Computed values

formula, space group, system, theory, remark, result
Ba2PtGa intermetallic, "R3m, rhombohedral", -, rev-vdW-DF2, -, D(E) averaged from about 0.4 eV below to about 0.4 eV above EF 0.869 states/eV per atom
GdFeSi, P4/nmm, "neutral Fe interstitial, 24-atom cell", r2SCAN, doubtful, D(E) averaged from about 0.4 eV below to about 0.4 eV above EF 0.739 states/eV per atom; spin polarization near EF -11.73 %; net spin magnetization integrated over the cell 77.23 Bohr magnetons; maximum site-projected spin moment 7.330 Bohr magnetons
Y3Si2 (yttrium silicide), "P4/mbm, tetragonal", "Al-for-Si substitution, 12.5% Al", HSEsol, -, D(E) averaged from about 0.4 eV below to about 0.4 eV above EF 0.609 states/eV per atom
MgLaCu2Al intermetallic, "I-4m2, tetragonal", "Ba-for-La substitution, 1 in 5", HSE06, -, D(E) averaged from about 0.4 eV below to about 0.4 eV above EF 0.597 states/eV per atom
Sc2CuGa2 intermetallic, "P4/mbm, tetragonal", -, r²SCAN+rVV10, -, D(E) averaged from about 0.4 eV below to about 0.4 eV above EF 0.586 states/eV per atom
D024 TiPd3, "P63/mmc, hexagonal", "Cr-for-Ti substitution (site 1 of 2), 1 in 12", r2SCAN, -, D(E) averaged from about 0.4 eV below to about 0.4 eV above EF 0.349 states/eV per atom; spin polarization near EF 15.30 %; net spin magnetization integrated over the cell 3.651 Bohr magnetons; maximum site-projected spin moment 3.529 Bohr magnetons
Ta2GaC MAX phase, -, "Cr-for-Ta substitution, 1 in 16", HSE12, -, D(E) averaged from about 0.4 eV below to about 0.4 eV above EF 0.257 states/eV per atom
BaCa2LaAg4 intermetallic, "R-3m, rhombohedral", "neutral Ca-on-La antisite, 32-atom cell", PBEsol, -, D(E) averaged from about 0.4 eV below to about 0.4 eV above EF 0.690 states/eV per atom
SnMoSe3Te, "P3m1, trigonal", "Sb-for-Te substitution, 1 in 4", r²SCAN+rVV10, -, D(E) averaged from about 0.4 eV below to about 0.4 eV above EF 0.268 states/eV per atom
HfNbCSn, "P-3m1, trigonal", -, r2SCAN, -, D(E) averaged from about 0.4 eV below to about 0.4 eV above EF 0.364 states/eV per atom
LaTi15Ni8, Imm2, -, r²SCAN+SOC, -, D(E) averaged from about 0.4 eV below to about 0.4 eV above EF 1.357 states/eV per atom
Pt4Cu2Al9 intermetallic, "P3m1, trigonal", "neutral missing Pt atom (site 3 of 4), 45-atom cell", rev-vdW-DF2, -, D(E) averaged from about 0.4 eV below to about 0.4 eV above EF 0.219 states/eV per atom
Hf4CuZn, P4/mcc, "neutral Zn-on-Hf antisite, 24-atom cell", r2SCAN, -, D(E) averaged from about 0.4 eV below to about 0.4 eV above EF 0.926 states/eV per atom
FeSi, Pm-3m, "Sn substituting for Si, 1 in 16", SG4, -, D(E) averaged from about 0.4 eV below to about 0.4 eV above EF 0.535 states/eV per atom
Sr4YSe5 (strontium yttrium selenide), "I4/m, tetragonal", -, LDA, -, D(E) averaged from about 0.4 eV below to about 0.4 eV above EF 0.272 states/eV per atom
W2B, I4/mcm, "Fe substituting for W, 25% Fe", HSE06, -, D(E) averaged from about 0.4 eV below to about 0.4 eV above EF 0.366 states/eV per atom; spin polarization near EF -6.54 %; net spin magnetization integrated over the cell 2.655 Bohr magnetons; maximum site-projected spin moment 3.070 Bohr magnetons
RhPt intermetallic, "I41/amd, tetragonal", -, r²SCAN+SOC, -, D(E) averaged from about 0.4 eV below to about 0.4 eV above EF 1.484 states/eV per atom
Ta3Ru4Al intermetallic, "P4/mmm, tetragonal", "Ge-for-Al substitution, 1 in 4", AM05, -, D(E) averaged from about 0.4 eV below to about 0.4 eV above EF 0.586 states/eV per atom
Sb2Ga2STe4Se, Cm, -, rev-vdW-DF2, -, D(E) averaged from about 0.4 eV below to about 0.4 eV above EF 0.253 states/eV per atom
Nb5Te4 (niobium telluride), "I4/m, tetragonal", -, r2SCAN, -, D(E) averaged from about 0.4 eV below to about 0.4 eV above EF 0.601 states/eV per atom; Hill-averaged shear modulus GH 42.90 GPa; Hill-averaged Young's modulus 110.2 GPa; single-crystal elastic constant C11 135.6 GPa; single-crystal elastic constant C12 86.08 GPa; single-crystal elastic constant C13 59.49 GPa
La2PtCu3Al4, C222, "Hg substituting for Al (site 2 of 3), 1 in 12", r²SCAN+rVV10, -, D(E) averaged from about 0.4 eV below to about 0.4 eV above EF 0.595 states/eV per atom
Co4Ni3Cu3 intermetallic, "P3m1, trigonal", "Pt-for-Ni substitution (site 1 of 3), 8.33% Pt", MS-B86bl, -, D(E) averaged from about 0.4 eV below to about 0.4 eV above EF 0.787 states/eV per atom; spin polarization near EF -59.64 %; net spin magnetization integrated over the cell 35.19 Bohr magnetons; maximum site-projected spin moment 1.886 Bohr magnetons
TiMo3S6Se2, Pmm2, -, vdW-DF-cx, -, D(E) averaged from about 0.4 eV below to about 0.4 eV above EF 0.380 states/eV per atom
CaLaAuZn intermetallic, "F-43m, cubic", "Ag-for-Au substitution, 1 in 8", mBEEF, -, D(E) averaged from about 0.4 eV below to about 0.4 eV above EF 0.662 states/eV per atom
Mn3CoAl4 intermetallic, "P4/mmm, tetragonal", "Ge-for-Al substitution (12-fold site), 1 in 16", LDA (VWN), -, D(E) averaged from about 0.4 eV below to about 0.4 eV above EF 0.573 states/eV per atom; spin polarization near EF -29.47 %; net spin magnetization integrated over the cell 27.62 Bohr magnetons; maximum site-projected spin moment 2.322 Bohr magnetons
Sc4Ir2PdZn, R-3m, "Ag substituting for Zn, 1 in 4", PBEsol, -, D(E) averaged from about 0.4 eV below to about 0.4 eV above EF 0.561 states/eV per atom
TaNbC2 (tantalum niobium carbide), "P31m, trigonal", "neutral Nb-on-Ta antisite (3-fold site), 36-atom cell", HSE06, -, D(E) averaged from about 0.4 eV below to about 0.4 eV above EF 0.337 states/eV per atom
Nb2SSe3, "P-6m2, hexagonal", -, r²SCAN+D3(BJ), -, D(E) averaged from about 0.4 eV below to about 0.4 eV above EF 0.709 states/eV per atom
Sr2Pd3P3, Immm, "Ba substituting for Sr (next to 6 P and 8 Pd), 1 in 8", PBEsol, -, D(E) averaged from about 0.4 eV below to about 0.4 eV above EF 0.384 states/eV per atom
Ag12InSn3 intermetallic, "P4/mmm, tetragonal", "neutral missing Ag atom (site 4 of 5), 32-atom cell", r2SCAN, -, D(E) averaged from about 0.4 eV below to about 0.4 eV above EF 0.322 states/eV per atom
Sc5PdGa4 intermetallic, "P4/mmm, tetragonal", -, r2SCAN, -, D(E) averaged from about 0.4 eV below to about 0.4 eV above EF 0.496 states/eV per atom
Sc4SnGeN, Cmcm, -, r2SCAN, -, D(E) averaged from about 0.4 eV below to about 0.4 eV above EF 0.650 states/eV per atom; ΔH_mix relative to Sc4Sn2N (I4/mmm) and Sc4Ge2N (I4/mmm) 17.77 meV atom⁻¹